| compound | symmetry | case | theory | surface energy σ [J/m²] |
|---|---|---|---|---|
| TcZn3In8Sn4P16 | P-4m2, #115 | (101) surface | r2SCAN meta-GGA | 0.74 |